Computed values

| Formula | Space group | Theory | Density [g/cm³] | Energy above competing phases [meV/atom] | Cohesive energy [eV/atom] | States at Fermi level [per eV per atom] |
|---|---|---|---|---|---|---|
| Bi$_{2}$Fe | I4/mcm | DFT (r2SCAN) | 10.98 | 360 | 2.72 | 0.50 |